First-principles data

| compound | space group | expt. | method | result |
|---|---|---|---|---|
| PdPt7Ge2Bi2 | I4/mmm | - | r2SCAN | Ge 4p orbital occupancy per atom 2.5; DOS-weighted average of E − E<sub>F</sub> over occupied Ge 4p states -3.85 eV; Bi 6s orbital occupancy per atom 1.8; DOS-weighted average of E − E<sub>F</sub> over occupied Bi 6s states -11.10 eV; Bi 6p orbital occupancy per atom 3.0; DOS-weighted average of E − E<sub>F</sub> over occupied Bi 6p states -3.59 eV |
| La<sub>2</sub>NiInO<sub>6</sub> | #14 | - | r2SCAN+U | net magnetization 0.10 μB per atom |
| Ba<sub>4</sub>GaON<sub>3</sub> | #61 | - | r2SCAN | effective mass of electrons along the crystallographic a axis 0.80 m0; electron effective mass m<sub>e</sub>* along the b direction 0.92 m0; electron effective mass along the c axis 0.97 m0 |
| Y5ScAg4 | P4/mmm | - | r2SCAN | net magnetization 0.00 μB per atom |
| Ba<sub>2</sub>NiRh<sub>3</sub>Sn<sub>4</sub> | #115 | - | r2SCAN | E<sub>f</sub> -0.55 eV/atom |
| V<sub>12</sub>PdGa<sub>3</sub> | #47 | - | r2SCAN | electric field gradient V<sub>zz</sub> at Pd -1.45 ×10²¹ V/m²; EFG asymmetry (Pd) 0.54; abs(C<sub>Q</sub>) for Pd 23.1 MHz; highest Pd NQR frequency 6.61 MHz |
| C<sub>18</sub>H<sub>18</sub>CoN<sub>4</sub>O<sub>6</sub> | #2 | - | r2SCAN+rVV10 | density-of-states mass of conduction electrons 3.2 m0; conduction-band effective DOS at 300 K 1.4e+20 per cm³; energy separation to the next conduction band of the same spin 0.42 eV; absolute energy difference between the majority- and minority-spin conduction band edges 0.15 eV; hole DOS effective mass 12 m0; N<sub>v</sub> at 300 K 1.1e+21 per cm³ |
| orthoferrite YbFeO<sub>3</sub> | - | optical gap = 2.1 eV (orthorhombic) | HSE06 | calculated bandgap energy 3.66 eV |